Calculated properties

Within HISS, the (100) surface plane of LaPt2Zn2 intermetallic in I4/mmm (film 8.0 angstroms in thickness) (remark: doubtful: it includes the strain energy of another functional's geometry) is found to have a surface energy γ of 1.27 J/m2. Within HSE03, the (001) surface of YPdAl in Pnma (3.8 Å film) (remark: doubtful: it includes the strain energy of another functional's geometry) is found to have a surface energy γ of 1.30 J/m2. Within PET-MAD-S 1.6 (machine-learned potential), the (11-20) surface plane of scandium indium bismuth nitride Sc4InBiN2 in P-6m2 (film 4.9 angstroms in thickness) is found to have a surface energy γ of 1.29 J/m2. The (010) surface plane of Na2CN2 in C2/m (film 9.9 angstroms in thickness) was studied in r2SCAN+rVV10 (remark: doubtful: it includes the strain energy of another functional's geometry), where its surface energy γ equals 0.44 J/m2. The (100) surface plane of rubidium potassium osmium oxide RbK2OsO4 in I-4m2 (film 6.3 angstroms in thickness) was studied in r²SCAN (remark: doubtful: the reference from which the result counts may be unsound), where its surface energy γ equals 0.45 J/m2. Within rMS-RPBEl, the (100) surface plane of ZrAuAl2 intermetallic in Cmcm (film 10.2 angstroms in thickness) (remark: doubtful: it includes the strain energy of another functional's geometry) is found to have a surface energy γ of 1.63 J/m2. Within GGA-PBEsol, the (11-20) surface plane of In5P3As2 in R-3m (film 7.8 angstroms in thickness) is found to have a surface energy γ of 0.65 J/m2. The (100) surface plane of iron boride Fe5B2 in Cmmm (film 5.8 angstroms in thickness) was studied in r²SCAN, where its surface energy γ equals 3.00 J/m2.